DFT results

| Formula | Space group | Case | Theory | Remark | Result | experiment |
|---|---|---|---|---|---|---|
| Ni$_{2}$AuCd | P4/mmm | - | HSE | - | average volume per atom 14 Å3/atom | - |
| CaHOF | R3m | biaxial ε$_{∥}$ = +0.8%, (0001) plane | r²SCAN | - | average volume per atom 14 Å3/atom | - |
| VSnS$_{2}$Se$_{2}$ | P$\bar{3}$m1 | biaxial ε$_{∥}$ = +1%, (0001) plane | r²SCAN+D3(BJ) | without LO-TO splitting | highest optical phonon frequency at Γ 366 cm^-1 | - |
| InGaPAs | Pmm2 | - | vdW-DF-C09 | - | average volume per atom 25 Å3/atom | - |
| CuAg$_{2}$Sn | I4/mmm | - | HSE | without LO-TO splitting | highest optical phonon frequency at Γ 149 cm^-1 | - |
| Li$_{2}$TaNbO$_{6}$ | Amm2 | biaxial ε$_{∥}$ = +0.5%, (001) plane | r²SCAN | - | strain-induced change in total energy 0.316 meV/atom; average in-plane stress (tensile positive) 0.724 GPa | - |
| Ba$_{2}$MgCdAu$_{4}$Zn$_{4}$ | C2/m | - | r²SCAN | - | density ρ 8.931 g/cm3; ⟨d$_{NN}$⟩ 2.819 Å; a-axis length 17.10 Å; unit cell dimension b 4.526 Å; unit-cell edge length c 7.894 Å; cell angle beta (conventional cell) 117.2 degrees | - |
| Sr$_{4}$SbTe$_{2}$Cl | I4/mmm | biaxial ε$_{∥}$ = +1.2%, (100) plane | r²SCAN | - | unit-cell edge length c 13.53 Å; density ρ 4.260 g/cm3; ⟨d$_{NN}$⟩ 3.274 Å; min. Sr–1NN distance 3.245 Å; longest Sr–neighbour distance in the first coordination sphere 3.521 Å; perpendicular strain ε$_{⊥}$ along the (100) normal -0.336 % | - |
| Ta$_{2}$NbPt | Fm$\bar{3}$m | - | HSE | - | calculated energy gap 0.0 eV | - |
| MgCsBr3 | P6_3/mmc | - | LDA | - | average volume per atom 29 Å3/atom | - |
| BaCaAu$_{2}$ | P4/mmm | - | GGA-PBEsol | doubtful | ⟨v$_{F}$⟩ 4.831 10⁵ m/s | - |
| ZrS$_{2}$ | I4/m | - | GGA-PBEsol | - | average volume per atom 26 Å3/atom | - |
| ZnO | P3m1 | +2.4% (0001) biaxial strain, out-of-plane dimension fixed | LDA | - | calculated minimum direct band gap 0.536 eV | unstrained ZnO (P63mc): band gap = 3.34 eV |
| MgCdZn$_{2}$ | I4/mmm | - | HSE12 | doubtful | ⟨v$_{F}$⟩ 13.82 10⁵ m/s | - |
| Mo$_{2}$S$_{2}$SeTe | Cm | biaxial ε$_{∥}$ = -2%, (100) plane | r²SCAN+D3(BJ) | - | strain-induced change in total energy 11.94 meV/atom; average in-plane stress (tensile positive) -4.879 GPa | - |
| Y$_{2}$AgSn | Fm$\bar{3}$m | - | rev-vdW-DF2 | - | density of states within about 0.2 eV of the Fermi energy 0.937 states/eV per atom; ⟨v$_{F}$⟩ 2.437 10⁵ m/s | - |
| Cu$_{2}$CdSiTe$_{3}$S | Cm | - | HSE | - | calculated energy gap 1.4 eV | - |
| InGeS | P4/nmm | - | MACE-MPA-0 (machine-learned potential) | - | ΔH$_{f}$ -0.1 eV per atom | - |
| Zn$_{2}$PbSnS$_{4}$ | P2/m | - | PBEsol0 | - | calculated energy gap 0.8 eV | - |
| Zr$_{2}$BTe | P6$_{3}$/mmc | - | r²SCAN | - | ΔH$_{f}$ -1.0 eV per atom | - |
| In2LuAlSe5S | P1 | - | MACE-MPA-0+D3(BJ) (machine-learned potential) | - | average volume per atom 24 Å3/atom | - |
| Ba2AgCuSb2 | P-6m2 | - | HSE | - | lowest q = 0 optical phonon frequency ν$_{opt}$ (minus sign if imaginary) 58.37 cm^-1 | - |
| ZnMoS4 | P2/c | - | LDA | doubtful: it includes the strain energy of another functional's geometry | ΔH$_{f}$ -0.5 eV per atom | - |
| InTe | R3m | -1.5% biaxial strain in the (0001) plane | rev-vdW-DF2 | without LO-TO splitting | highest optical phonon frequency at Γ 200 cm^-1 | - |
| Ba2AgAuO4 | C2/m | +2.25% shear strain between [100] and [001] | r²SCAN | - | lowest q = 0 optical phonon frequency ν$_{opt}$ (minus sign if imaginary) 41.37 cm^-1 | - |
| RbHS | Cmcm | optimized at 3 GPa from a Cmcm starting geometry | r²SCAN+D3(BJ) | - | average volume per atom 21 Å3/atom | - |
| B$_{2}$NAs | P$\bar{4}$m2 | - | QSGW | - | calculated energy gap 1.0 eV | - |
| ReNb2S2Se4 | P3m1 | - | rVV10 | - | lowest q = 0 optical phonon frequency ν$_{opt}$ (minus sign if imaginary) 23.20 cm^-1 | - |
| MgLaScCd | Imm2 | - | r²SCAN | - | a-axis length 5.325 Å; unit cell dimension b 5.321 Å; unit-cell edge length c 7.547 Å; density ρ 4.979 g/cm3; ⟨d$_{NN}$⟩ 3.261 Å; average distance between Cd and its 8 nearest neighbours 3.262 Å | - |
| NbW$_{2}$Mo$_{9}$ | Immm | biaxial ε$_{∥}$ = +0.75%, (010) plane | GGA-PBEsol | - | density of states within about 0.4 eV of the Fermi energy 0.585 states/eV per atom; strain-induced change in total energy 2.356 meV/atom; average in-plane stress (tensile positive) 3.375 GPa | - |
| Ta$_{3}$Mo$_{5}$ | Im$\bar{3}$m | cell parameters taken from V$_{3}$Mo$_{5}$ | GGA-PBEsol | - | density of states within about 0.2 eV of the Fermi energy 0.436 states/eV per atom | - |
| CsRbHfBr6 | I-4 | - | HSE | - | calculated energy gap 4.4 eV | - |